Within optB86b-vdW on r2SCAN geometries, calcium diffusion by exchange with a vacancy in hexagonal dipalladium silicide (Pd2Si) (P-62m, No. 189) (substituting for Pd, as a complex with a vacant Pd site) (remark: the same calculation in r2SCAN missed its lab check) is found to have a Q at fixed vacancy concentration of 0.95 eV. Within HSE06-D3//r2SCAN+rVV10, hexafluorobutadiene adsorbed on 4H-SiC(0001), with one H on each top Si atom (molecular adsorption, coverage 1.02 nm⁻²) (remark: not checked against measurements) is found to have an adsorption energy, defined as E(adsorbate/surface) − E(surface) − E(free adsorbate) of -0.33 eV. Within r2SCAN+rVV10//rev-vdW-DF2, the reaction SiH3CH3* → SiH2CH3* + H* on Ni-terminated δ-Ni2Si(100) (axes b < a < c) precovered with 7.6 CH3 per nm² (1.05 nm² cell) (remark: the same calculation in rev-vdW-DF2 missed its lab check on clean surfaces' barriers; the layer rearranges into a higher form than its reference, and a lower one may exist; the search may have missed a lower arrangement of the layer; getting through the layer probably has a higher barrier; it binds differently on the clean surface) is found to have a change in apparent activation energy relative to the clean surface, both measured from the gas phase of 1.95 eV. Within G0W0@ωB97X-D3(BJ)//ωB97X-D3(BJ), gaseous ScCl2(OtBu) (name: (tert-butoxo)dichloroscandium) (remark: not checked against measurements) is found to have a binding energy of the occupied level numbered 7 from the HOMO, degenerate sets counted once of 13.0 eV, a binding energy of the occupied level numbered 8 from the HOMO, degenerate sets counted once of 13.6 eV, a binding energy of the occupied level numbered 9 from the HOMO, degenerate sets counted once of 13.7 eV, a binding energy of the occupied level numbered 10 from the HOMO, degenerate sets counted once of 14.5 eV, a binding energy of the occupied level numbered 11 from the HOMO, degenerate sets counted once of 15.9 eV and a binding energy of the occupied level numbered 12 from the HOMO, degenerate sets counted once of 16.3 eV. The (Si_In–O_i) defect complex in bixbyite indium sesquioxide (charge +1, C1 symmetry, atom: the defect's Si, with 5 O as neighbours) was studied in r2SCAN meta-GGA, where its on-site force constant along the stiffest axis (all other atoms fixed) equals 36.4 eV/Å², its middle eigenvalue of the on-site force-constant matrix with all other atoms held fixed equals 28.4 eV/Å² and its on-site force constant along the softest direction (all other atoms fixed) equals 18.6 eV/Å². the sublimation 1/2 Zn2(C9H18NO)2(Et)2(s) → ZnC11H23NO(g) (C9H18NO has SMILES CC1(C)CCCC(C)(C)N1[O-]) (ordered model of a disordered molecular crystal, space group P-1, Z = 1 (primitive cell)) was studied in r2SCAN-D4//rev-vdW-DF2 (remark: the same calculation in rev-vdW-DF2 missed its lab check on differences between like compounds), where its static-lattice sublimation energy equals 124.3 kJ mol⁻¹ and its ΔH_subl at T = 298 K equals 120.9 kJ mol⁻¹. aqueous-phase Zn–O bond scission by HBr in the Zn(OH)(H2O)2–OZn(OH)(H2O)2 cluster model of In-, Ga-, Zn- or Sn-based oxides (IGZO, ITO, etc.) (3 additional explicit water molecules, 1 M pre-associated etchant, alternative to the lowest pathway found, incoming group binds to the metal first) was studied in ωB97M-V/C-PCM//B3LYP-D4 (remark: this method missed its lab check; rough, as a constrained structure stands in for a saddle; the metal has fewer neighbors than in many solids, so may react far more easily than its film; the metal may hold too few waters; ωB97M-V's barriers on metals are below measured ones; forms with a further bridge, which can be much lower, were left out), where its free energy of activation ΔG_act (25 °C, max. rise from reactants or any prior minimum) equals 55.8 kJ mol⁻¹. An O atom (bonded to O and 2 Hf of the surface) of adsorbed atomic O on hydroxylated m-HfO2(-111) surface with terminal OH, bridging OH and H2O coverages of 2.3, 2.3 and 2.3 nm⁻² (coverage 0.76 × 10¹⁴ cm⁻²) was studied in HSE06 ΔSCF on r2SCAN+rVV10 geometries (remark: not checked against measurements; less sure, as electrons probably drifted into a level that the hole pulls down), where its ΔE_B(O 1s) relative to O bound to 2 H in H2O(g) equals -2.72 eV.